Simulation summary

rev-vdW-DF2 run on Ag_3 on hydroxylated m-HfO2(-111) (2.3 terminal and 2.3 bridging OH groups per nm²), putative global minimum, unreacted with the surface (remark: the same calculation in r2SCAN+rVV10 missed its lab check) finished: cluster binding energy per atom vs. separated adatoms on the surface (positive = bound) = 0.84 eV, E_(N−1) + E1 − EN (adsorbed clusters and isolated adatom) = 0.72 eV, energy per atom relative to the bulk metal = 1.31 eV, energy released per atom on forming the adsorbed cluster from free gas-phase atoms (positive if exothermic) = 1.46 eV
r2SCAN+rVV10 run on 5-atom antimony cluster on the (111) surface of aluminum, putative global minimum, unreacted with the surface (remark: this method missed its lab check) finished: cluster binding energy per atom vs. separated adatoms on the surface (positive = bound) = -0.20 eV, E_(N−1) + E1 − EN (adsorbed clusters and isolated adatom) = -0.16 eV, energy released per atom on forming the adsorbed cluster from free gas-phase atoms (positive if exothermic) = 3.06 eV, fragmentation energy into adsorbed clusters of 3 and 2 atoms = -0.19 eV
DFT-PBEsol run on a 3-atom Rh cluster on monolayer 1T-PtSe2, lowest form found, unreacted with the surface (remark: the same calculation in r2SCAN+rVV10 missed its lab check; rests on an intact structure that is metastable against reacting with the surface; the flat form isn't level) finished: cluster binding energy per atom vs. separated adatoms on the surface (positive = bound) = 0.37 eV
rev-vdW-DF2 run on a 3-atom Ru cluster on monolayer MoTe2, lowest form found, unreacted with the surface (remark: the same calculation in r2SCAN+rVV10 missed its lab check; an atom lies within the surface; includes the cost of raising sunken adatoms to the surface; rests on an intact structure that is metastable against reacting with the surface) finished: cluster binding energy per atom vs. separated adatoms on the surface (positive = bound) = -0.70 eV, E_(N−1) + E1 − EN (adsorbed clusters and isolated adatom) = 0.42 eV
DFT-PBEsol run on a 2-atom Pd cluster on bare β-Si3N4(0001), lowest form found, unreacted with the surface (remark: the same calculation in r2SCAN+rVV10 missed its lab check; the surface is metastable, as it has a lower form) finished: cluster binding energy per atom vs. separated adatoms on the surface (positive = bound) = -0.05 eV, E_(N−1) + E1 − EN (adsorbed clusters and isolated adatom) = -0.11 eV, energy per atom relative to the bulk metal = -0.02 eV, energy released per atom on forming the adsorbed cluster from free gas-phase atoms (positive if exothermic) = 4.46 eV
r2SCAN+rVV10 run on 6-atom iron cluster supported on clean CoSi2(111) with Si-Co-Si trilayer termination, putative global minimum, unreacted with the surface (remark: this method missed its lab check; the flat form isn't level) finished: cluster binding energy per atom vs. separated adatoms on the surface (positive = bound) = -0.86 eV, E_(N−1) + E1 − EN (adsorbed clusters and isolated adatom) = -0.82 eV, energy per atom relative to the bulk metal = 0.19 eV, energy released per atom on forming the adsorbed cluster from free gas-phase atoms (positive if exothermic) = 4.69 eV, fragmentation energy into adsorbed clusters of 4 and 2 atoms = -0.76 eV, fragmentation energy into adsorbed clusters of 3 and 3 atoms = -1.05 eV
r2SCAN+rVV10 run on a 2-atom Re cluster on bare AlN(10-10), lowest form found, unreacted with the surface (remark: this method missed its lab check) finished: cluster binding energy per atom vs. separated adatoms on the surface (positive = bound) = 1.67 eV, E_(N−1) + E1 − EN (adsorbed clusters and isolated adatom) = 3.34 eV, energy per atom relative to the bulk metal = 3.56 eV, energy released per atom on forming the adsorbed cluster from free gas-phase atoms (positive if exothermic) = 4.40 eV
RPBE run on a 3-atom Pt cluster on bare NiAl(110), lowest form found, unreacted with the surface (remark: the same calculation in r2SCAN+rVV10 missed its lab check) finished: cluster binding energy per atom vs. separated adatoms on the surface (positive = bound) = 0.10 eV, E_(N−1) + E1 − EN (adsorbed clusters and isolated adatom) = 0.14 eV, energy per atom relative to the bulk metal = 0.00 eV, energy released per atom on forming the adsorbed cluster from free gas-phase atoms (positive if exothermic) = 4.83 eV